Calculated properties

[r2SCAN+rVV10] KTa2Te4 (space group C2/m): unscreened plasma energy of free electrons = 1.68 eV, least unscreened plasma energy over polarisations = 1.01 eV, lowest plasmon = 16.26 eV, sunlight absorbed by an opaque piece = 66 %, daylight through a 10 nm film = 53 %, width of hyperbolic range = 0.00 eV
[r²SCAN] Ti5Si2Sb (space group I4/mcm): unscreened plasma energy of free electrons = 2.43 eV, least unscreened plasma energy over polarisations = 2.12 eV, lowest plasmon = 18.32 eV, sunlight absorbed by an opaque piece = 48 %, daylight through a 10 nm film = 27 %, width of hyperbolic range = 0.00 eV
[r²SCAN] CaCo3B2 (space group P6/mmm): unscreened plasma energy of free electrons = 3.39 eV, least unscreened plasma energy over polarisations = 3.09 eV, lowest plasmon = 13.60 eV, sunlight absorbed by an opaque piece = 49 %, daylight through a 10 nm film = 33 %, width of hyperbolic range = 0.00 eV
[r²SCAN] ordered Hf0.5Ti0.5W7 (space group Cmmm): unscreened plasma energy of free electrons = 5.76 eV, least unscreened plasma energy over polarisations = 5.63 eV, lowest plasmon = 15.78 eV, plasmonic quality −ε1/ε2 at 633 nm = 0.08, sunlight absorbed by an opaque piece = 37 %, daylight through a 10 nm film = 19 %
[r²SCAN] La2BiNF (space group I-4m2): unscreened plasma energy of free electrons = 3.92 eV, least unscreened plasma energy over polarisations = 0.21 eV, lowest plasmon = 6.66 eV, sunlight absorbed by an opaque piece = 58 %, daylight through a 10 nm film = 79 %, width of hyperbolic range = 1.31 eV
[r²SCAN] Hf2ZrIrAu2Ga3 (space group Amm2): unscreened plasma energy of free electrons = 2.77 eV, least unscreened plasma energy over polarisations = 2.01 eV, lowest plasmon = 14.84 eV, sunlight absorbed by an opaque piece = 48 %, daylight through a 10 nm film = 24 %, width of hyperbolic range = 0.00 eV
[r²SCAN] La3Sn4Bi (space group I4/mcm): unscreened plasma energy of free electrons = 2.41 eV, least unscreened plasma energy over polarisations = 2.14 eV, lowest plasmon = 12.88 eV, sunlight absorbed by an opaque piece = 45 %, daylight through a 10 nm film = 21 %, width of hyperbolic range = 0.00 eV
[r²SCAN] YRh4P2 (space group P42/mnm): unscreened plasma energy of free electrons = 4.11 eV, least unscreened plasma energy over polarisations = 3.28 eV, lowest plasmon = 19.20 eV, plasmonic quality −ε1/ε2 at 633 nm = 0.20, sunlight absorbed by an opaque piece = 38 %, daylight through a 10 nm film = 21 %
[r²SCAN] Ca3Rh2Sn7 (space group Cmmm): unscreened plasma energy of free electrons = 4.10 eV, least unscreened plasma energy over polarisations = 2.56 eV, lowest plasmon = 13.19 eV, plasmonic quality −ε1/ε2 at 633 nm = 0.26, sunlight absorbed by an opaque piece = 39 %, daylight through a 10 nm film = 32 %
[r²SCAN] LaRuIn2 (space group Cmcm): unscreened plasma energy of free electrons = 3.75 eV, least unscreened plasma energy over polarisations = 2.09 eV, lowest plasmon = 12.39 eV, sunlight absorbed by an opaque piece = 49 %, daylight through a 10 nm film = 24 %, width of hyperbolic range = 0.36 eV
[r²SCAN] ordered Ta0.2Nb0.8Mo (space group P4/mmm): unscreened plasma energy of free electrons = 8.02 eV, least unscreened plasma energy over polarisations = 7.74 eV, lowest plasmon = 11.01 eV, plasmonic quality −ε1/ε2 at 633 nm = 0.18, sunlight absorbed by an opaque piece = 32 %, daylight through a 10 nm film = 22 %
[r²SCAN] Ti2PSe (space group R3m): unscreened plasma energy of free electrons = 4.01 eV, least unscreened plasma energy over polarisations = 3.87 eV, lowest plasmon = 20.28 eV, plasmonic quality −ε1/ε2 at 633 nm = 0.06, sunlight absorbed by an opaque piece = 48 %, daylight through a 10 nm film = 39 %